First-principles data

strontium lead sulfide SrPbS2 (R-3m) by r2SCAN+rVV10 => change of the mean refractive index with pressure 9.19 10⁻³ per GPa, largest stress-optic coefficient 33.33 per TPa, largest acousto-optic figure of merit for longitudinal sound 19.6 10⁻¹⁵ s³/kg, largest Brillouin figure n⁷p²/ρv 908 10⁻⁹ m² s/kg
cotunnite-type BaF2 by r2SCAN+rVV10 => change of the mean refractive index with pressure 5.66 10⁻³ per GPa, largest stress-optic coefficient 1.3 per TPa, largest acousto-optic figure of merit for longitudinal sound 2.02 10⁻¹⁵ s³/kg, largest Brillouin figure n⁷p²/ρv 50.0 10⁻⁹ m² s/kg
Br6 Ge1 K2 (I4/m) by r2SCAN+rVV10 => change of the mean refractive index with pressure 64.14 10⁻³ per GPa, largest stress-optic coefficient 81.4 per TPa, largest acousto-optic figure of merit for longitudinal sound 272.14 10⁻¹⁵ s³/kg, largest Brillouin figure n⁷p²/ρv 1836.7 10⁻⁹ m² s/kg
scheelite-type NaTcO4 (I41/a) by r2SCAN+rVV10 => change of the mean refractive index with pressure 22.05 10⁻³ per GPa, largest stress-optic coefficient 7.6 per TPa, largest acousto-optic figure of merit for longitudinal sound 15.33 10⁻¹⁵ s³/kg, largest Brillouin figure n⁷p²/ρv 433.1 10⁻⁹ m² s/kg